DFT results

rhombohedral Hg5SSeTe3 (R3m, #160), uniaxially strained by +2% along [0001], zero transverse strain by HSE06 → calculated E_g 0.00 eV
Cu3TaS3Te (R3m) by DD-RSH-CAM → calculated E_g 2.96 eV
rhombohedral Y2GaC (R-3m, #166) by r2SCAN → calculated E_g 0.00 eV
BeHg4Se5 (I-4) by HISS+SOC → calculated E_g 0.85 eV